Simulation summary

Compound	System	Method	Remark	Result
gaseous SnHF	name: fluorohydridotin	binary-encounter-Bethe (BEB) theory on Hartree-Fock orbitals with an ωB97M-V threshold	not checked against measurements	σ<sub>ion</sub> (total, electron impact, 10 eV) 0.101 Å²; σ<sub>ion</sub> (total, electron impact, 12 eV) 0.555 Å²; σ<sub>ion</sub> (total, electron impact, 15 eV) 1.19 Å²; σ<sub>ion</sub> (total, electron impact, 20 eV) 2.36 Å²; σ<sub>ion</sub> (total, electron impact, 30 eV) 3.92 Å²; σ<sub>ion</sub> (total, electron impact, 50 eV) 5.00 Å²
tetragonal P42/nmc phase of ZrO<sub>2</sub> with Ge on 6.25% of the cation sublattice and charge-uncompensated vacancies on 1.56% of the O sublattice	stress-free, one quasi-random Zr30Ge2O63 cell	DFT-PBEsol	not checked against measurements	smallest pseudocubic lattice constant 5.065 Å; middle pseudocubic lattice parameter 5.068 Å; longest pseudocubic axis 5.176 Å
wurtzite GaN alloyed with Er at 8.33% of the cation sites	stress-free, one quasi-random Ga44Er4N48 cell, single domain	DFT-HSE06	not checked against measurements	elastic stiffness constant C<sub>11</sub> 328 GPa; elastic stiffness constant C<sub>12</sub> 133 GPa; elastic stiffness constant C<sub>13</sub> 107 GPa; elastic stiffness constant C<sub>33</sub> 335 GPa; elastic stiffness constant C<sub>44</sub> 90 GPa
gas-phase H2 activation by PtCl2(CO)2 through oxidative addition to yield PtH2Cl2(CO)2	-	CCSD(T)//ωB97X-D3(BJ)	the same calculation in ωB97M-V missed its lab check on transition metals' reaction enthalpies	reaction enthalpy ΔH<sub>r</sub> (298 K) 72.8 kJ mol⁻¹
gas-phase dissociative ionization e⁻ + RuMeCl → RuCl + CH3⁺ + 2 e⁻	-	CCSD(T)//ωB97X-D3(BJ)	not checked against measurements; a ground state's spin is unsure	thermochemical onset at 0 K 12.15 eV
solid Rh(hfac)(C2H4)2	molecular crystal, space group Pnma, 4 formula units per primitive cell	rev-vdW-DF2	this method missed its lab check on differences between like compounds; probably too high, as the crystal has no thermal expansion or disorder	ΔS<sub>sub</sub>(298 K, 1 bar) 224 J/(mol K)
SiCl<sub>4</sub> on dehydrated amorphous SiO<sub>2</sub> with strained, exposed Si and 1.4 free OH/nm²	coverage 0.69 per nm², intact	RPA+rSE@PBEsol//r2SCAN+rVV10	not checked against measurements; one small patch, and a learned potential made the glass; the surface is metastable, as it has a lower form; at best metastable, as a reacted form is lower in r2SCAN+rVV10	binding energy to the surface (negative if bound) -0.52 eV
o-Hf<sub>0.25</sub>Zr<sub>0.75</sub>O<sub>2</sub> (Pca2₁, polar)	stress-free, one quasi-random Zr24Hf8O64 cell, uniform polarization reversal with the polar and spacer layers swapping roles	r2SCAN+rVV10	this method missed its lab check; another path to the same state is lower; real films switch at far lower fields	E<sub>c</sub>,int from the path's maximum slope, forward direction 17.1 MV/cm; intrinsic E<sub>c</sub> from the steepest slope of the path (backward) 17.1 MV/cm